Calculated properties

1. triclinic AgInAs₂ [P1̄]: DFT-PBEsol density of electronic states g(E) within roughly 0.4 eV on either side of the Fermi level 0.287 states/eV per atom
2. HfRu3C [Pm-3m], neutral C vacancy, 40-atom cell: DFT-PBEsol density of electronic states g(E) within roughly 0.4 eV on either side of the Fermi level 0.457 states/eV per atom
3. monoclinic ordered Cu₂GeSe₀.₅S₀.₅Te₂ [Cm]: optPBE-vdW density of electronic states g(E) within roughly 0.4 eV on either side of the Fermi level 0.310 states/eV per atom
4. Fe3Ir13 [Amm2], neutral Ir vacancy (site 2 of 7), 32-atom cell: DFT-r2SCAN density of electronic states g(E) within roughly 0.4 eV on either side of the Fermi level 0.907 states/eV per atom, spin polarization ratio near the Fermi energy 3.56 %, maximum spin magnetic moment on a single atom 3.262 μB
5. Mg2ZrRh [F-43m], Cd substituting for Mg (next to 4 Mg and 4 Zr), 1 in 16: MS-PBEl density of electronic states g(E) within roughly 0.4 eV on either side of the Fermi level 0.804 states/eV per atom
6. NbWS4 [P2/m]: r2SCAN+D3(BJ) density of electronic states g(E) within roughly 0.4 eV on either side of the Fermi level 0.450 states/eV per atom, energy relative to the composition-weighted average of NbS₂ and WS₂ in their R3̄m forms 3.433 meV per atom
7. hexagonal AlHf₆As₂ [P6̄2m]: DFT (LDA) density of electronic states g(E) within roughly 0.4 eV on either side of the Fermi level 0.398 states/eV per atom
8. tetragonal Nb₅Se₄ [I4/m], Nb-site Ti (7-fold site), 1 out of 15: WC density of electronic states g(E) within roughly 0.4 eV on either side of the Fermi level 0.559 states/eV per atom
9. tetragonal Al₂AuPtCa [P4/nmm], neutral missing Al atom (5-fold site), supercell size: 30 atoms: DFT-r2SCAN density of electronic states g(E) within roughly 0.4 eV on either side of the Fermi level 0.462 states/eV per atom
10. cubic CuNi₄Zr [F4̄3m], neutral missing Ni atom, supercell size: 24 atoms: DFT-HSE06 density of electronic states g(E) within roughly 0.4 eV on either side of the Fermi level 0.427 states/eV per atom
11. cubic Cu₇Rh [Fm3̄m]: LAK density of electronic states g(E) within roughly 0.4 eV on either side of the Fermi level 0.443 states/eV per atom
12. orthorhombic W₃NbSe₈ [Imm2]: GFN1-xTB (tight binding) density of electronic states g(E) within roughly 0.4 eV on either side of the Fermi level 0.359 states/eV per atom